Simulation summary

- tetragonal Zr₄NiCu in I422: r2SCAN meta-GGA enthalpy of formation -0.21 eV per atom
- Co2Pd2Ni5 in C2/m: HSE06 hybrid DFT (remark: doubtful: it includes the strain energy of another functional's geometry) enthalpy of formation -0.12 eV per atom
- triclinic Ba₂Se₃S in P1: WC (remark: doubtful: it includes the strain energy of another functional's geometry) enthalpy of formation -1.41 eV per atom
- CsRbMn2Br6 in P-6m2: r2SCAN+rVV10 (remark: not the ground state) enthalpy of formation -1.79 eV per atom
- triclinic Ba₄Mn₃NiAs₄N₂ in P1: MACE-MPA-0 (machine-learned potential) enthalpy of formation -0.73 eV per atom
- orthorhombic Y₄Zr₄Bi₃Sb in Amm2: r2SCAN meta-GGA enthalpy of formation -0.76 eV per atom
- tetragonal Ba₂CuSi₂O₇ in P-42₁m: r2SCAN+D4 enthalpy of formation -2.83 eV per atom
- TiHf2S6 in P-31m: r2SCAN meta-GGA (remark: doubtful: it includes the strain energy of another functional's geometry) enthalpy of formation -1.71 eV per atom
- Ga4As2PBi in P-42m: SG4 enthalpy of formation -0.13 eV per atom
- orthorhombic MgGeSbAs in I2₁2₁2₁: DFT (PBEsol) enthalpy of formation -0.11 eV per atom
- tetragonal AgCu₂ in I4/mmm: rev-vdW-DF2 (remark: doubtful: it includes the strain energy of another functional's geometry) enthalpy of formation 0.09 eV per atom
- orthorhombic In₅As₂Sb₃ in Imm2: MACE-MPA-0 (machine-learned potential) enthalpy of formation -0.16 eV per atom